hybrid DFT (HSE06) gives a (100)-oriented surface of TaRuRhGe (space group I-4m2, no. 119) (4.0 Å film) a calculated band gap E_g of 0.00 eV. MGGAC predicts that a (100)-oriented surface of SrScSb (space group P4/nmm, no. 129) (4.5 Å film) (remark: doubtful: the gap is so narrow that the bands may be crossed or inverted) has a calculated band gap E_g of 0.11 eV. hybrid DFT (HSE06) gives Ti2Ru3BiAs (space group Cm, no. 8) a calculated band gap E_g of 0.76 eV. hybrid DFT (HSE06) gives a (100)-oriented surface of PtNi3 (space group I4/mmm, no. 139) (9.0 Å film) a calculated band gap E_g of 0.00 eV. DFT (r2SCAN) gives Ti2Ni2GaBi (space group I-42d) a calculated band gap E_g of 0.52 eV. DFT (PBEsol) predicts that the (101) surface of Sc2Cu2Sn (space group P4/mbm) (9.3 Å film) has a calculated band gap E_g of 0.00 eV. hybrid DFT (HSE06) predicts that a (10-10)-oriented surface of Zr2TiAl3 (space group P63/mmc, no. 194) (14.0 Å film) has a calculated band gap E_g of 0.00 eV. HISS+SOC gives a (100)-oriented surface of CsCuSe (space group Cmcm, no. 63) (8.2 Å film) a calculated band gap E_g of 1.55 eV. DFT (r2SCAN) predicts that a (001)-oriented surface of Mo5Al3 (space group I4/mcm, no. 140) (8.8 Å film) has a calculated band gap E_g of 0.00 eV. rVV10 predicts that MnTe2S6 (space group C2/m, no. 12) (remark: doubtful: the gap is so narrow that the bands may be crossed or inverted) has a calculated band gap E_g of 0.11 eV. HISS gives the (110) surface of Ta5Fe (space group P4/mmm) (6.7 Å film) a calculated band gap E_g of 0.00 eV. DFT (LDA) predicts that the (010) surface of Cs2AgNbS4 (space group Fddd) (14.1 Å film) has a calculated band gap E_g of 1.75 eV.